compound	space group	method	remark	formation energy [eV/atom]
B4 In1 Mg1	P6/mmm	PET-MAD-S 1.6 (machine-learned potential)	doubtful: it relaxed to a cell whose proportions differ from the given one's by over 8%	0.14